First-principles data

| compound | space group | case | method | remark | result |
|---|---|---|---|---|---|
| stannite copper cadmium tin sulphide | I-42m, No. 121 | H in an interstitial position | HSE06 | further charges may be stable | transition level above valence band (+1/-1) 1.10 eV; transition level below conduction band (+1/-1) 0.10 eV |
| ZnGaON | Pca21, No. 29 | O vacancy | DD-RSH-CAM | further charges may be stable | transition level above valence band (+2/0) 1.85 eV; transition level below conduction band (+2/0) 1.57 eV |
| rhombohedral perovskite lanthanum aluminium oxide | - | Ca-for-La substitution | HSE06 | - | transition level above valence band (+1/0) 0.13 eV; transition level below conduction band (+1/0) 5.33 eV; transition level above valence band (0/-1) 0.27 eV; transition level below conduction band (0/-1) 5.20 eV |
| amorphous silicon-nitrogen-oxygen (36.4 at.% Si, 18.2 at.% N and 45.5 at.% O) | - | C-for-N substitution, site-to-site average | r²SCAN | the same calculation in HSE06 failed its lab check in oxides; a learned potential made the glass | transition level above valence band (+2/+1) -0.73 eV; transition level above valence band (+1/0) 0.03 eV; transition level above valence band (0/-1) 1.99 eV; transition level above valence band (+2/0) -0.35 eV |
| Ba4Bi2O | I4mm, No. 107 | La-for-Ba substitution, Wyckoff 4b, (x, y, z) = (0, 0.5, 0.16) | r²SCAN+rVV10 with HSE06 band edges | further charges may be stable | transition level above valence band (+1/0) 1.06 eV |
| InNbO4 (indium orthoniobate) | C2/m, No. 12 | Nb vacancy | r²SCAN with HSE06 band edges | - | transition level above valence band (-2/-5) 2.96 eV; transition level below conduction band (-2/-5) 2.09 eV |
| AsP5 | Cm | Si on P's site, site 2a at 0.6 0 0.7 | HSE06 | - | transition level above valence band (0/-1) 0.05 eV; transition level below conduction band (0/-1) 0.72 eV |
| 2H-tungsten(IV) telluride | - | W vacancy | HSE06 | - | transition level above valence band (+2/+1) 0.01 eV; transition level below conduction band (+2/+1) 1.23 eV; transition level above valence band (+1/0) 0.31 eV; transition level below conduction band (+1/0) 0.93 eV; transition level above valence band (0/-1) 0.72 eV; transition level below conduction band (0/-1) 0.52 eV |
| Cu2TiSe3 | C2/m, No. 12 | Nb-for-Ti substitution | DD-RSH-CAM | further charges may be stable | transition level above valence band (+1/0) 0.39 eV; transition level below conduction band (+1/0) 0.55 eV |
| NaLi3SiO4 | I41/a | O vacancy, site 16f at 0.1 0.41 0.45 | r²SCAN with HSE06 band edges | further charges may be stable | transition level above valence band (+2/0) 3.56 eV; transition level below conduction band (+2/0) 2.91 eV |
| scheelite-type LuVO4 | I41/a | V vacancy | r²SCAN with HSE06 band edges | - | transition level above valence band (+2/+1) 1.37 eV |
| amorphous WO3 | - | Cr on W's site, mean over sites | HSE06 | this method failed its lab check; a learned potential made the glass; the carrier often lies away from the defect | transition level above valence band (-3/-4) 3.52 eV; transition level below conduction band (-3/-4) 0.25 eV |
| β-gallium sesquioxide | - | Zr-for-Ga substitution neighboring an O vacancy | HSE06 | at or just beyond a band edge in HSE06 | transition level above valence band (0/-1) 4.52 eV; transition level below conduction band (0/-1) -0.32 eV |
| alpha-Bi2O2(SeO3) | Aem2, No. 39 | O self-interstitial | r²SCAN+rVV10 with HSE06 band edges | further charges may be stable | transition level above valence band (0/-2) 1.98 eV; transition level below conduction band (0/-2) 2.08 eV |